Computed values

r2SCAN+U gives tetragonal Mg30CoFeO32 in P4/mmm an energy offset ΔE to the next same-spin valence band of 1.37 eV and an energy offset to the valence-band maximum of the other spin channel of 0.97 eV.
r2SCAN gives hexagonal AuTiS2 in P6_3/mmc an energy offset ΔE to the next same-spin valence band of 1.14 eV.
r2SCAN predicts that rhombohedral Sc7Cl12 in R3 has an energy offset ΔE to the next same-spin valence band of 0.25 eV.
r2SCAN+rVV10 predicts that trigonal Cs3TlCa2Cl9 in P-3m1 has an energy offset ΔE to the next same-spin valence band of 1.72 eV.
r2SCAN gives InAl4S7 in Pmn21 an energy offset ΔE to the next same-spin valence band of 0.00 eV.
r2SCAN+U gives monoclinic MgMnV2O6 in Cm an energy offset ΔE to the next same-spin valence band of 0.04 eV.
r2SCAN predicts that La2MnCdAs2O2 in P-4m2 has an energy offset ΔE to the next same-spin valence band of 0.00 eV.
r2SCAN+U gives monoclinic Ba2CoSi2O7 in C2/c an energy offset ΔE to the next same-spin valence band of 0.42 eV.
r2SCAN+U+rVV10 gives trigonal CsPuVCl6 in P312 an energy offset ΔE to the next same-spin valence band of 0.17 eV and an energy offset to the valence-band maximum of the other spin channel of 0.18 eV.
r2SCAN predicts that triclinic AgTiO3 in P-1 has an energy offset ΔE to the next same-spin valence band of 0.07 eV.
r2SCAN+U+rVV10 predicts that tetragonal Cs4MnSbCl12 in P4/mmm has an energy offset ΔE to the next same-spin valence band of 0.76 eV.
r2SCAN+U predicts that trigonal Tl3Mg2CoF9 in P-3m1 has an energy offset ΔE to the next same-spin valence band of 0.00 eV.
r2SCAN+rVV10 predicts that monoclinic Ba2Ag3US6 in C2/m has an energy offset ΔE to the next same-spin valence band of 0.04 eV.
r2SCAN gives orthorhombic Sr2TcO3N in Cmcm an energy offset ΔE to the next same-spin valence band of 0.00 eV.
r2SCAN+rVV10 predicts that RbGdMgTe3 in Cmcm has an energy offset ΔE to the next same-spin valence band of 0.00 eV.
r2SCAN+rVV10 predicts that monoclinic Cs3Y2NpS6 in C2/m has an energy offset ΔE to the next same-spin valence band of 0.00 eV.
r2SCAN+U gives tetragonal CrTiF6 in I4/mmm an energy offset ΔE to the next same-spin valence band of 1.20 eV.
r2SCAN predicts that monoclinic La2AgF8 in C2/m has an energy offset ΔE to the next same-spin valence band of 0.87 eV.
r2SCAN+U+rVV10 gives rhombohedral In2GaCrCl6 in R-3 an energy offset ΔE to the next same-spin valence band of 0.08 eV.
r2SCAN gives orthorhombic K5Li2EuF10 in Pnma an energy offset ΔE to the next same-spin valence band of 0.00 eV and an energy offset to the valence-band maximum of the other spin channel of 0.97 eV.
r2SCAN+rVV10 predicts that monoclinic HgFeCl14 in C2 has an energy offset ΔE to the next same-spin valence band of 0.02 eV.
r2SCAN+rVV10 gives Cs3Ce2YS6 in C2/m an energy offset ΔE to the next same-spin valence band of 0.00 eV and an energy offset to the valence-band maximum of the other spin channel of 2.03 eV.
r2SCAN+U predicts that tetragonal Cs2RbMn2F7 in I4/mmm has an energy offset ΔE to the next same-spin valence band of 0.00 eV.
r2SCAN gives cubic Cs2RbPuF6 in Fm-3m an energy offset ΔE to the next same-spin valence band of 0.20 eV.